Calculated properties

Compound	System	Method	Remark	C_Q(¹¹B) [MHz]
c-BN	substitutional Mg on the B site paired with substitutional Mg on the B site (Mg_B–Mg_B), charge 0, spin 1, about C2v symmetry, nucleus: B with 4 N at 1.47 to 1.59 Å, 1.47 Å from the atom with the most spin, mean of 2 alike	PBEsol on HSE06 geometries	probably depends on the cell's size; a mean over unlike nuclei or directions; the sign means little, as η is near 1	0.51